Computed values

PET-OMat-S (machine-learned potential) gives CoAgAl2 [P4/mmm] a C44 of 58.55 GPa, a polycrystalline Poisson's ratio ν (Hill average) of 0.338, a vL (polycrystal) of 4.771 km/s, an isotropic aggregate VS of 2.362 km/s and a Debye temperature from elastic constants of 326.7 K.
EAM (force field) predicts that Co7PtPd6 [P4/mmm] has a C44 of 96.07 GPa, a polycrystalline Poisson's ratio ν (Hill average) of 0.352, a vL (polycrystal) of 4.997 km/s, an isotropic aggregate VS of 2.389 km/s and a Debye temperature from elastic constants of 339.1 K.
PET-OMat-S (machine-learned potential) gives MgZn2SSe2 [P-3m1] a C44 of 34.08 GPa, a polycrystalline Poisson's ratio ν (Hill average) of 0.272, a vL (polycrystal) of 4.667 km/s, an isotropic aggregate VS of 2.614 km/s and a Debye temperature from elastic constants of 324.6 K.
r2SCAN meta-GGA predicts that bct In has a C44 of 8.27 GPa. Experimentally, it has a C44 of 6.5 GPa (tetragonal, single crystal, 298 K, adiabatic).
WC gives ZrCoAs [F-43m] a C44 of 82.98 GPa, a polycrystalline Poisson's ratio ν (Hill average) of 0.275, a vL (polycrystal) of 6.061 km/s, an isotropic aggregate VS of 3.379 km/s and a Debye temperature from elastic constants of 443.9 K.
PET-OMat-S (machine-learned potential) gives B6N5P [R3] a C44 of 252.7 GPa, a polycrystalline Poisson's ratio ν (Hill average) of 0.131, a hardness (Vickers, empirical estimate) of 44.53 GPa, a vL (polycrystal) of 14.43 km/s, an isotropic aggregate VS of 9.406 km/s and a Debye temperature from elastic constants of 1614 K.
PET-OMat-S (machine-learned potential) gives MgCoO2 [P3m1] a C44 of 33.64 GPa, a polycrystalline Poisson's ratio ν (Hill average) of 0.370, a vL (polycrystal) of 6.521 km/s, an isotropic aggregate VS of 2.961 km/s and a Debye temperature from elastic constants of 431.0 K.
SevenNet-l3i5 (machine-learned potential) predicts that Nb4BPO2 [P-3m1] has a C44 of 77.40 GPa.
PET-OMat-S (machine-learned potential) gives 4H-Ag [P63/mmc] a C44 of 23.38 GPa.
PET-OMat-S (machine-learned potential) predicts that TaSiC2 [P3m1] has a C44 of 39.61 GPa.
MACE-MPA-0 (machine-learned potential) gives wurtzite CdS [P63mc] a C44 of 12.80 GPa, a polycrystalline Poisson's ratio ν (Hill average) of 0.368, a vL (polycrystal) of 3.940 km/s, an isotropic aggregate VS of 1.798 km/s and a Debye temperature from elastic constants of 202.8 K. Measurements on it find a C44 of 14.9 GPa (hexagonal, single crystal, 298 K), a Poisson's ratio of 0.38 (hexagonal, 293 K, polycrystal average from single-crystal data), a longitudinal speed of sound of 4.5 km/s (single crystal, 300 K, piezoelectrically active mode), a transverse speed of sound of 1.84 km/s (wurtzite) and a Debye temperature of 215 K (from elastic constants, low-temperature limit, T = 0).
SevenNet-l3i5 (machine-learned potential) predicts that Cd2TiSiO6 [P4/mmm] has a C44 of 92.01 GPa.